DFT results

With r²SCAN-D4/SMD//B3LYP-D4, we obtain for the cleavage of the Ge–O bond by aqueous F⁻ in the GeH$_2$(SiH$_3$)-OH cluster model of SiGe (3 additional explicit H₂O, etchant at 1 mol L⁻¹, associative reaction path) (remark: this method missed its lab check) a Gibbs energy change ΔG for forming the prereaction complex from the separated reactants at 25 °C of 21.3 kJ mol⁻¹, a Gibbs free energy of the first intermediate (adduct) relative to the separated reactants at 25 °C of 40.4 kJ mol⁻¹, a free energy of the hydrogen-transfer transition state TS2 with respect to the isolated reactants at 25 °C of 60.3 kJ mol⁻¹, a ΔG(separated reactants → adduct Int2) at 25 °C of 60.7 kJ mol⁻¹ and a G$_{rel}$ of the product complex (25 °C, reference: infinitely separated reactants) of 40.9 kJ mol⁻¹.
Calculations on the F⁻-induced scission of the Y–O bond of Y(OH)$_2$(H$_2$O)-OSi(OH)$_3$ (a model cluster for Y silicate) in water (3 extra explicit H2O, [etchant] = 1 M, incoming ligand coordinates to the metal first) with ωB97M-V/C-PCM//B3LYP-D4 (remark: this method missed its lab check; includes the metal's uptake of water; the metal may hold too few waters; forms with a further bridge, which can be much lower, were left out) yield a Gibbs energy change ΔG for forming the prereaction complex from the separated reactants at 25 °C of -89.1 kJ mol⁻¹, a Gibbs free energy of the first transition state (Y-F bond formation) relative to the separated reactants at 25 °C of -45.2 kJ mol⁻¹, a relative free energy ΔG of IM1 at 25 °C (bond still intact, new ligand other than water at the metal centre, separated reactants taken as zero) of -107.6 kJ mol⁻¹, a G(TS2, 2 H transfers) − G(separated reactants) at 25 °C of -83.7 kJ mol⁻¹, a relative free energy of the bond-intact second intermediate bearing a new non-aqua ligand on the metal (25 °C, sum of isolated reactants set to zero) of -80.8 kJ mol⁻¹ and a G$_{rel}$ of the product complex (25 °C, reference: infinitely separated reactants) of -45.4 kJ mol⁻¹.
With LC-ωPBE-D3(BJ)/SMD//B3LYP-D4, we obtain for the aqueous cleavage of the Si-O bond of Si(OPO(OH)2)(OSiH3)2-OSiH3 (a cluster model of SiO2) by F⁻ (3 additional explicit H₂O, etchant at 1 mol L⁻¹, associative reaction path) (remark: this method missed its lab check) a Gibbs energy change ΔG for forming the prereaction complex from the separated reactants at 25 °C of -16.6 kJ mol⁻¹, a Gibbs energy of activation for TS1 measured from the separated reactants (Si-F formation and H transfer, 25 °C) of 10.2 kJ mol⁻¹, a Gibbs energy of the addition intermediate at 25 °C measured from the isolated reactants of -15.0 kJ mol⁻¹, a ΔG(separated reactants → TS2) for Si–O bond cleavage with transfer of hydrogen at 25 °C of 3.9 kJ mol⁻¹ and a G$_{rel}$ of the product complex (25 °C, reference: infinitely separated reactants) of -8.2 kJ mol⁻¹.
Calculations on the wet-etch reaction in which aqueous HF$_2$⁻ breaks the Si-Si bond of silicon modeled as a Si(OH)$_3$-SiH$_3$ cluster (4 additional explicit H₂O, etchant at 1 mol L⁻¹, associative reaction path) with ωB97M-V/SMD//B3LYP-D4 (remark: this method missed its lab check) yield a Gibbs energy change ΔG for forming the prereaction complex from the separated reactants at 25 °C of 8.2 kJ mol⁻¹, a Gibbs free energy of the first transition state (Si-F bond formation) relative to the separated reactants at 25 °C of 40.4 kJ mol⁻¹, a Gibbs energy of the addition intermediate at 25 °C measured from the isolated reactants of 23.4 kJ mol⁻¹, a Gibbs free energy change from the separate reactants to transition state 2 (Si–Si bond rupture with 3 H transfers) at 25 °C of 49.7 kJ mol⁻¹ and a G$_{rel}$ of the product complex (25 °C, reference: infinitely separated reactants) of -114.1 kJ mol⁻¹.
With PBE0-D3(BJ)/SMD//B3LYP-D4, we obtain for the aqueous cleavage of the Sn-O bond of Sn(OH)3-OSn(OH)3 (a cluster model of SnO2) by acetic acid (3 further explicit waters, etchant at 1 mol/L, a path on which the metal first binds the new group) (remark: this method missed its lab check; includes the metal's uptake of water; the metal may hold too few waters; forms with a further bridge, which can be much lower, were left out) a Gibbs energy change ΔG for forming the prereaction complex from the separated reactants at 25 °C of -38.1 kJ mol⁻¹, a Gibbs free energy of the first transition state (Sn-O bond formation) relative to the separated reactants at 25 °C of -24.7 kJ mol⁻¹, a free energy at 25 °C of the intermediate with the bond unbroken and a new non-aqua ligand on the metal centre, relative to the isolated reactants of -77.2 kJ mol⁻¹, a Gibbs energy of the second transition state relative to the separated reactants (Sn-O forms and Sn-O breaks, 25 °C) of -25.4 kJ/mol and a G$_{rel}$ of the product complex (25 °C, reference: infinitely separated reactants) of -56.1 kJ mol⁻¹.
With ωB97M-V/SMD//B3LYP-D4, we obtain for the aqueous cleavage of the Si-C bond of Si(OH)3-CH2Si(OH)3 (a cluster model of SiC or SiCO) by OH⁻ (3 further explicit waters, etchant at 1 mol/L, associative path) (remark: this method missed its lab check) a Gibbs energy change ΔG for forming the prereaction complex from the separated reactants at 25 °C of -9.8 kJ mol⁻¹, a Gibbs energy of activation for TS1 measured from the separated reactants (Si-O formation and H transfer, 25 °C) of 31.4 kJ mol⁻¹, a Gibbs energy of the addition intermediate at 25 °C measured from the isolated reactants of 15.7 kJ mol⁻¹, a ΔG of TS2 vs. separated reactants (Si–C cleavage + H transfer, 25 °C) of 87.9 kJ mol⁻¹ and a G$_{rel}$ of the product complex (25 °C, reference: infinitely separated reactants) of -100.3 kJ mol⁻¹.
Calculations on aqueous-phase HF attack on a Ge(GeH$_3$)(OH)$_2$–H cluster representing germanium with cleavage of the Ge–H bond (3 additional explicit H₂O, etchant at 1 mol L⁻¹, associative reaction path) with ωB97M-V/SMD//B3LYP-D4 (remark: this method missed its lab check) yield a Gibbs energy change ΔG for forming the prereaction complex from the separated reactants at 25 °C of 21.0 kJ mol⁻¹, a Gibbs energy of the addition intermediate at 25 °C measured from the isolated reactants of 61.5 kJ mol⁻¹, a Gibbs free energy of TS2 (Ge–H bond cleavage with H transfer) relative to the separated reactants at 25 °C of 119.5 kJ mol⁻¹ and a G$_{rel}$ of the product complex (25 °C, reference: infinitely separated reactants) of -18.4 kJ mol⁻¹.
With LC-ωPBE-D3(BJ)/SMD//B3LYP-D4, we obtain for the nucleophilic cleavage by F⁻ of the Si–N bond in the Si(NH$_2$)$_2$F-NHSiH$_3$ cluster model of Si3N4 in aqueous media (3 additional explicit H₂O, etchant at 1 mol L⁻¹, associative reaction path) (remark: this method missed its lab check) a Gibbs energy change ΔG for forming the prereaction complex from the separated reactants at 25 °C of 28.2 kJ mol⁻¹, a Gibbs energy of activation for TS1 measured from the separated reactants (Si-O formation and H transfer, 25 °C) of 74.5 kJ mol⁻¹, a Gibbs free energy of the first intermediate (adduct) relative to the separated reactants at 25 °C of 54.7 kJ mol⁻¹, a G(TS2, 2 H transfers) − G(separated reactants) at 25 °C of 61.4 kJ mol⁻¹, a ΔG(separated reactants → adduct Int2) at 25 °C of 0.4 kJ mol⁻¹ and a G(TS3, Si-F forming) − G(separated reactants) at 25 °C of 70.6 kJ mol⁻¹.